Simulation summary

Formula; Symmetry; Method; Result
InGa2As3; Cc; r²SCAN+rVV10; elastic stiffness constant C46 -11.6 GPa
Cs2SrP2O6; R-3m; r2SCAN; "elastic stiffness constant C11 120 GPa; elastic stiffness constant C12 45.3 GPa; elastic stiffness constant C13 37.7 GPa; elastic stiffness constant C33 88.0 GPa; elastic stiffness constant C44 30.1 GPa; elastic stiffness constant C14 -8.7 GPa"
Sr2CrSbO6; C2/m; r²SCAN+U; "elastic stiffness constant C11 312 GPa; elastic stiffness constant C12 91.5 GPa; elastic stiffness constant C13 110 GPa; elastic stiffness constant C22 313 GPa; elastic stiffness constant C23 98.4 GPa; elastic stiffness constant C33 313 GPa"
Y3AlGe3; Cmcm; r2SCAN; "elastic stiffness constant C44 39.0 GPa; elastic stiffness constant C55 69.7 GPa; elastic stiffness constant C66 62.2 GPa"
Mg5Ga; Cmmm; r2SCAN; "elastic stiffness constant C11 72.2 GPa; elastic stiffness constant C12 33.6 GPa; elastic stiffness constant C13 25.2 GPa; elastic stiffness constant C22 62.8 GPa; elastic stiffness constant C23 34.6 GPa; elastic stiffness constant C33 72.6 GPa"
WFeSi; F-43m; r2SCAN; "elastic stiffness constant C11 425 GPa; elastic stiffness constant C12 165 GPa; elastic stiffness constant C44 141 GPa"
Cu3RuO6; R-3; r2SCAN; "elastic stiffness constant C11 268 GPa; elastic stiffness constant C12 132 GPa; elastic stiffness constant C13 127 GPa; elastic stiffness constant C33 247 GPa; elastic stiffness constant C44 77.7 GPa; elastic stiffness constant C14 -2.6 GPa"
HAsTeO5; P21/c; r²SCAN+rVV10; elastic stiffness constant C46 -3.0 GPa
BaHfTe3; Pnma; r²SCAN+rVV10; "elastic stiffness constant C11 46.3 GPa; elastic stiffness constant C12 27.4 GPa; elastic stiffness constant C13 32.6 GPa; elastic stiffness constant C22 77.5 GPa; elastic stiffness constant C23 23.2 GPa; elastic stiffness constant C33 68.0 GPa"
Ca2MgS3; P-3m1; r2SCAN; "elastic stiffness constant C11 120 GPa; elastic stiffness constant C12 39.1 GPa; elastic stiffness constant C13 39.0 GPa; elastic stiffness constant C33 124 GPa; elastic stiffness constant C44 47.7 GPa; elastic stiffness constant C14 2.3 GPa"
CeO(SeO4); C2/c; r2SCAN; "elastic stiffness constant C11 128 GPa; elastic stiffness constant C12 11.7 GPa; elastic stiffness constant C13 59.7 GPa; elastic stiffness constant C22 10.7 GPa; elastic stiffness constant C23 8.5 GPa; elastic stiffness constant C33 120 GPa"
TbGa; Cmcm; r2SCAN; "elastic stiffness constant C44 42.7 GPa; elastic stiffness constant C55 73.6 GPa; elastic stiffness constant C66 42.2 GPa"
Ca3SnS4; P4/mmm; r2SCAN; "elastic stiffness constant C11 112 GPa; elastic stiffness constant C12 48.2 GPa; elastic stiffness constant C13 22.5 GPa; elastic stiffness constant C33 134 GPa; elastic stiffness constant C44 26.8 GPa; elastic stiffness constant C66 57.6 GPa"
spinel Y2ZnSe4; -; r²SCAN+rVV10; "elastic stiffness constant C11 89.9 GPa; elastic stiffness constant C12 50.2 GPa; elastic stiffness constant C44 30.4 GPa"
HfZn2Ga2; Cmcm; r2SCAN; "elastic stiffness constant C11 196 GPa; elastic stiffness constant C12 66.4 GPa; elastic stiffness constant C13 81.4 GPa; elastic stiffness constant C22 171 GPa; elastic stiffness constant C23 74.6 GPa; elastic stiffness constant C33 184 GPa"
TiTa4Mo5; P4/mmm; r2SCAN; "elastic stiffness constant C11 353 GPa; elastic stiffness constant C12 157 GPa; elastic stiffness constant C13 172 GPa; elastic stiffness constant C33 332 GPa; elastic stiffness constant C44 38.1 GPa; elastic stiffness constant C66 50.4 GPa"
Mg4B2S6O25; P-3; r2SCAN; "elastic stiffness constant C11 128 GPa; elastic stiffness constant C12 10.1 GPa; elastic stiffness constant C13 41.2 GPa; elastic stiffness constant C33 123 GPa; elastic stiffness constant C44 44.7 GPa; elastic stiffness constant C14 0.9 GPa"
Zr6CoNi; Amm2; r2SCAN; "elastic stiffness constant C44 34.9 GPa; elastic stiffness constant C55 38.0 GPa; elastic stiffness constant C66 42.4 GPa"
cryolite-type sodium hexafluoroferrate(III); -; r²SCAN+U; elastic stiffness constant C46 -1.5 GPa
Zr3IrCu2; Cmmm; r2SCAN; "elastic stiffness constant C44 50.0 GPa; elastic stiffness constant C55 61.1 GPa; elastic stiffness constant C66 27.6 GPa"
PdCu4Zn; C2/m; r2SCAN; "elastic stiffness constant C44 88.7 GPa; elastic stiffness constant C55 49.6 GPa; elastic stiffness constant C66 76.3 GPa; elastic stiffness constant C15 23.3 GPa; elastic stiffness constant C25 5.7 GPa; elastic stiffness constant C35 -33.0 GPa"
CaSe2; C2/c; r²SCAN+rVV10; "elastic stiffness constant C11 114 GPa; elastic stiffness constant C12 36.6 GPa; elastic stiffness constant C13 16.3 GPa; elastic stiffness constant C22 62.1 GPa; elastic stiffness constant C23 36.2 GPa; elastic stiffness constant C33 70.2 GPa"
Mg4Ag5In; P4/mmm; r2SCAN; "elastic stiffness constant C11 85.3 GPa; elastic stiffness constant C12 63.3 GPa; elastic stiffness constant C13 63.5 GPa; elastic stiffness constant C33 92.3 GPa; elastic stiffness constant C44 45.9 GPa; elastic stiffness constant C66 49.4 GPa"
UFe4Al8; I4/mmm; r2SCAN; "elastic stiffness constant C11 270 GPa; elastic stiffness constant C12 42.5 GPa; elastic stiffness constant C13 37.4 GPa; elastic stiffness constant C33 281 GPa; elastic stiffness constant C44 65.8 GPa; elastic stiffness constant C66 78.9 GPa"
Y4FeAl; C2/m; r2SCAN; "elastic stiffness constant C44 14.1 GPa; elastic stiffness constant C55 21.8 GPa; elastic stiffness constant C66 15.7 GPa; elastic stiffness constant C15 -2.1 GPa; elastic stiffness constant C25 -3.2 GPa; elastic stiffness constant C35 13.7 GPa"
TaNb10; C2/m; r2SCAN; "elastic stiffness constant C44 16.0 GPa; elastic stiffness constant C55 21.4 GPa; elastic stiffness constant C66 15.8 GPa; elastic stiffness constant C15 -14.8 GPa; elastic stiffness constant C25 0.9 GPa; elastic stiffness constant C35 14.0 GPa"
La2Fe3Co; R-3m; r2SCAN; "elastic stiffness constant C11 118 GPa; elastic stiffness constant C12 60.3 GPa; elastic stiffness constant C13 64.0 GPa; elastic stiffness constant C33 122 GPa; elastic stiffness constant C44 27.7 GPa; elastic stiffness constant C14 3.2 GPa"
CoNi5; C2/m; r2SCAN; elastic stiffness constant C46 18.0 GPa
CaZr4O9; C2/m; r2SCAN; "elastic stiffness constant C11 192 GPa; elastic stiffness constant C12 109 GPa; elastic stiffness constant C13 149 GPa; elastic stiffness constant C22 268 GPa; elastic stiffness constant C23 110 GPa; elastic stiffness constant C33 225 GPa"
scheelite scandium orthovanadate; -; r2SCAN; elastic stiffness constant C16 34.2 GPa
SrRu2C2; Fddd; r2SCAN; "elastic stiffness constant C44 60.0 GPa; elastic stiffness constant C55 95.3 GPa; elastic stiffness constant C66 84.7 GPa"
orthorhombic lithium orthothiostannate; -; r2SCAN; "elastic stiffness constant C11 58.2 GPa; elastic stiffness constant C12 22.7 GPa; elastic stiffness constant C13 21.5 GPa; elastic stiffness constant C22 58.0 GPa; elastic stiffness constant C23 17.8 GPa; elastic stiffness constant C33 59.3 GPa"